dried amorphous SiO2, with strained, exposed Si and 1.4 free OH per nm², Si atom (bonded to 3 O and C) of intact adsorbed (3-aminopropyl)triethoxysilane, coverage 0.69 per nm²
functional: PBEsol ΔSCF on r²SCAN+rVV10 geometries
remark: its lab check passed, but had no case like this; one small patch, and a learned potential made the glass; the surface is metastable, as it has a lower form
Si 2p3/2 binding energy (referenced to the vacuum level of the adsorbate-free surface, calibrated to one measured line): 107.62 eV
ΔBE(Si 2p3/2) vs. the substrate peak: -0.95 eV

Si(100)-(2×1):F with F–Si–Si–F dimers, surface Si atom (bonded to F and 2 Si, and to O of the adsorbate; 1.4 Å below the adsorbate-free surface's top heavy atom) beside reacted hexafluoroacetylacetone (enol) (inserted into a surface Si-Si bond), adsorption density 0.85 nm⁻²
functional: r²SCAN ΔSCF on r²SCAN+rVV10 geometries
remark: its lab check passed, but had no case like this; other products may be lower
Si 2p3/2 binding energy (referenced to the vacuum level of the adsorbate-free surface, calibrated to one measured line): 107.63 eV
ΔBE(Si 2p3/2) vs. the substrate peak: 2.08 eV
initial-state part of BE(Si 2p3/2) − BE(substrate Si 2p3/2): 1.26 eV
final-state contribution to the Si 2p3/2 core-level shift relative to the substrate peak: 0.82 eV

β-Si₃N₄ (101̄0) surface without adsorbates, Si atom (in SiH3; bonded to 3 H, and to N of the surface) of reacted SiH4 (split into SiH3 (on N) and H (on Si)), adsorption density 0.76 nm⁻²
functional: r²SCAN ΔSCF on r²SCAN+rVV10 geometries
remark: its lab check passed, but had no case like this; other products may be lower
Si 2p3/2 binding energy (referenced to the vacuum level of the adsorbate-free surface, calibrated to one measured line): 106.51 eV
ΔBE(Si 2p3/2) vs. the substrate peak: -0.88 eV
initial-state part of BE(Si 2p3/2) − BE(substrate Si 2p3/2): -1.32 eV
final-state contribution to the Si 2p3/2 core-level shift relative to the substrate peak: 0.44 eV

H-terminated Si₀.₅Ge₀.₅(100)-(2×1) (one H per dimer atom), surface Si atom (bonded to 3 Ge, and to B of the adsorbate; level with the adsorbate-free surface's top heavy atom) beside the adsorbed product of the step Si-H* + BCl3 → Si-BCl2* + HCl, adsorption density 0.82 nm⁻²
functional: PBEsol ΔSCF on r²SCAN+rVV10 geometries
remark: its lab check passed, but had no case like this; one random arrangement of the alloy; the product may have lower forms
Si 2p3/2 binding energy (referenced to the vacuum level of the adsorbate-free surface, calibrated to one measured line): 104.04 eV
ΔBE(Si 2p3/2) vs. the substrate peak: -0.04 eV